Simulation summary

When a free-standing 2D crystal of Hf3S5Se (R3) (2 layers) is calculated with DFT (LDA), the hole mass (harmonic mean over directions) is 0.223 m_e. We ran DFT (LDA) on ordered Mg0.2Zn0.8S (R3m) and found that its hole mass (harmonic mean over directions) is 0.452 m_e. When ordered Sn0.25Si0.75O2 (C2/m) is calculated with TASK, the hole mass (harmonic mean over directions) is 1.317 m_e. We ran DFT (LDA) on a free-standing 2D crystal of orthorhombic GeS (1 layer) and found that its hole mass (harmonic mean over directions) is 0.313 m_e. We ran DFT-PBEsol on Na2Cs2SiO4 (P-1) (remark: doubtful) and found that its hole mass (harmonic mean over directions) is 6.914 m_e. We ran DFT (LDA) on SnSi2Ge3 (Imm2) and found that its hole mass (harmonic mean over directions) is 0.081 m_e. We ran DFT (LDA) on ScInSiGeO7 (P1) and found that its hole mass (harmonic mean over directions) is 1.934 m_e. When Mo2WO9 (Cmmm) is calculated with DFT-r2SCAN (remark: doubtful: the gap is so narrow that the bands may be inverted), the hole mass (harmonic mean over directions) is 1.836 m_e. We ran PBE+D3(BJ) on a free-standing 2D crystal of PtS2 (P-3m1) (1 layer) (remark: doubtful) and found that its hole mass (harmonic mean over directions) is 0.755 m_e. When In5AlP3As3 (Cm) is calculated with PW91 (remark: doubtful: the gap is so narrow that the bands may be inverted), the hole mass (harmonic mean over directions) is 0.063 m_e. When PbSnGe6Te8 (Cm) is calculated with DFT-PBEsol, the hole mass (harmonic mean over directions) is 0.093 m_e and the energy of mixing from SnGe3Te4 and PbGe3Te4 in the Cm structure is 0.677 meV/atom. When ordered In0.4Ga0.4Al0.2As (Cm) is calculated with PBEsol+D3(BJ) (remark: doubtful: the gap is so narrow that the bands may be inverted), the hole mass (harmonic mean over directions) is 0.056 m_e. We ran DFT-PBEsol on Y2SiGeO7 (Cm) and found that its hole mass (harmonic mean over directions) is 2.855 m_e, its shear modulus (Hill average) is 51.80 GPa, its Young's modulus (Hill average) is 137.6 GPa, its highest zone-centre vibration of the computed cell is 1010 cm⁻¹, its energy of mixing from Y2Si2O7 and Y2Ge2O7 in the C2/m structure is 5.290 meV/atom and its Poisson's ratio (Hill average) is 0.328. When AgNaCO3 (P63/mmc) is calculated with DFT-r2SCAN (remark: doubtful), the hole mass (harmonic mean over directions) is 1.653 m_e. We ran rSCAN on Hf2ZrPb3O9 (Amm2) and found that its hole mass (harmonic mean over directions) is 0.593 m_e. When ordered CsBr0.5I0.5 (P4/mmm) is calculated with DFT-PBE (remark: doubtful), the hole mass (harmonic mean over directions) is 1.269 m_e. We ran DFT-PBEsol on SnHfGe4Si2O16 (Cm) and found that its hole mass (harmonic mean over directions) is 1.436 m_e and its energy of mixing from SnGe2SiO8 and HfGe2SiO8 in the Pm structure is 4.254 meV/atom. When ordered Hf0.6Zr0.4S1.8Se0.2 (Cm) is calculated with rVV10, the hole mass (harmonic mean over directions) is 0.715 m_e. When CdTa2O6 (C2/m) is calculated with DFT-PBEsol, the hole mass (harmonic mean over directions) is 1.138 m_e, the shear modulus (Hill average) is 49.55 GPa, the Young's modulus (Hill average) is 130.1 GPa, the highest zone-centre vibration of the computed cell is 832.9 cm⁻¹, the Poisson's ratio (Hill average) is 0.313 and the longitudinal speed of sound in a polycrystal is 4.801 km/s. When B3 BeTe is calculated with DFT-PBEsol, the hole mass (harmonic mean over directions) is 0.273 m_e. When Ti2N2ClBr (Pmm2) is calculated with PBE+D3(BJ) (remark: doubtful), the hole mass (harmonic mean over directions) is 0.292 m_e. When Mg4AsBr3Cl2 (P-62m) is calculated with SCAN (remark: doubtful), the hole mass (harmonic mean over directions) is 2.980 m_e. We ran DFT-PBE on InAlSc4N6 (Pm) (remark: doubtful) and found that its hole mass (harmonic mean over directions) is 0.649 m_e. When PNbO4 (Pna21) is calculated with DFT-PBEsol (remark: doubtful), the hole mass (harmonic mean over directions) is 2.692 m_e. We ran DFT-PBEsol on Cs2PdF6 (Fm-3m) (remark: doubtful) and found that its hole mass (harmonic mean over directions) is 5.711 m_e. When Pb6Te2SeS3 (C2/m) is calculated with DFT (LDA) (remark: doubtful), the hole mass (harmonic mean over directions) is 0.103 m_e. When In4GaP5 (R3m) is calculated with DFT-PBEsol, the hole mass (harmonic mean over directions) is 0.130 m_e, the shear modulus (Hill average) is 34.54 GPa, the Young's modulus (Hill average) is 88.81 GPa, the elastic constant C11 is 120.5 GPa and the elastic constant C12 is 45.14 GPa. When ordered Ga0.5Al1.5BN3 (P31m) is calculated with DFT-PBE, the hole mass (harmonic mean over directions) is 0.689 m_e and the energy of mixing from GaAlN2 and BAlN2 in the P3m1 structure is -44.35 meV/atom. We ran r²SCAN+D3(BJ) on a free-standing 2D crystal of ordered GaSe0.5S0.5 (P3m1) (1 layer) and found that its hole mass (harmonic mean over directions) is 2.910 m_e. We ran DFT-PBEsol on Na2Zn2CSe (P4mm) and found that its hole mass (harmonic mean over directions) is 0.761 m_e. When ordered LiZnAs0.25P0.75 (P-43m) is calculated with DFT-PBE, the hole mass (harmonic mean over directions) is 0.194 m_e and the energy of mixing from LiZnP and LiZnAs in the F-43m structure is 3.902 meV/atom. We ran PBE+D3 on SnSi2S2O4 (P1) (remark: doubtful) and found that its hole mass (harmonic mean over directions) is 1.869 m_e.